DFT results

## Co2SnSi (Imm2, No. 44), (100) biaxial strain, ε = -3%
DFT-PBE results
V/N: 14 Å³ per atom

## Li7VAs4 (C2/c)
DFT-PBE results
calculated direct band gap: 1.030 eV

## Mo3CrN4 (P-3m1, No. 164), +0.8% [1-100] uniaxial strain
DFT-PBEsol results
unit-cell parameter a: 2.814 angstrom
c-axis lattice parameter: 10.98 angstrom
density ρ: 8.777 g/cm3
average nearest-neighbor distance ⟨dNN⟩: 2.107 angstrom
smallest first-neighbour distance of nitrogen: 2.030 angstrom
distance from N to its farthest first-shell neighbor: 2.158 angstrom

## Cs2Sn2Cl3Br3 (P-4m2, No. 115), +2.4% [100] uniaxial strain
MACE-MPA-0+D3(BJ) (machine-learned potential) results
V/N: 37 Å³ per atom